Simulation summary

1. CdPb2SSe2 [Imm2]: HSE06 calculated energy gap 0.9 eV
2. Rb2K3AgO2Te [Pmm2], +2% biaxial strain in the (100) plane: r2SCAN calculated smallest direct gap 1.730 eV